{"compound": "trigonal Cs3LiCo2Br8", "space_group": "#164", "method": "r2SCAN+U+rVV10", "nearest-neighbour bond length d(Co–Br) [Å]": 2.36, "nearest-neighbour bond length d(Li–Br) [Å]": 2.74, "nearest-neighbour bond length d(Cs–Br) [Å]": 3.44}
{"compound": "rhombohedral Sc3Ni7Al2", "space_group": "#166", "method": "r²SCAN", "stiffness coefficient c11 [GPa]": 264, "stiffness coefficient c12 [GPa]": 91.7, "stiffness coefficient c13 [GPa]": 94.0, "stiffness coefficient c33 [GPa]": 281, "stiffness coefficient c44 [GPa]": 63.9, "stiffness coefficient c14 [GPa]": 12.5}